First-principles data

At the PET-MAD-S 1.6+D3(BJ) (machine-learned potential) level, CaThBr6 (space group C2/m, #12) (remark: without LO-TO splitting) shows a highest-frequency Γ mode without LO–TO splitting of 221 cm⁻¹.